Simulation summary

Compound & Symmetry & Case & Functional & Remark & Formation energy [eV] \\
\hline
MgMoO4 & Cmcm & neutral Mo vacancy, 36-atom cell, from the pure elements & DFT-PBEsol & - & 11.74 \\
RuRhAlSi & F-43m & neutral Ru on the Al site, 32-atom cell, from the pure elements & vdW-DF-cx & doubtful: it includes the strain energy of another functional's geometry & 3.37 \\
MgPt$_2$Al & P4/mmm & neutral Al vacancy, 32-atom cell, from the pure elements & r2SCAN+SOC & - & 1.94 \\
Ag$_{12}$GaSn$_3$ & P4/mmm & neutral Ag vacancy (site 1 of 5), 32-atom cell, from the pure elements & r2SCAN+SOC & doubtful: it includes the strain energy of another functional's geometry & 0.73 \\
La6Ge2Te3S & P-1 & neutral La vacancy (next to 1 Ge, 2 S and 3 Te), 36-atom cell, from the pure elements & WC & doubtful: it includes the strain energy of another functional's geometry & 3.31 \\
Fe2Pt2PdNi3 & P4mm & neutral Ni-on-Fe antisite (next to 4 Ni, 4 Pd and 4 Pt), 32-atom cell, from the pure elements & DFT-PBEsol & - & 0.24 \\
ZrTiTa2Si8 & Amm2 & neutral Si vacancy (next to 4 Si, 2 Ta and 2 Ti), 36-atom cell, from the pure elements & DFT-PBEsol & doubtful: it relaxed to a cell whose proportions differ from the given one's by over 8% & 0.62 \\
AgTlI2 & I4/mcm & neutral Tl vacancy, 32-atom cell, from the pure elements & vdW-DF-C09 & doubtful: it includes the strain energy of another functional's geometry & 1.97 \\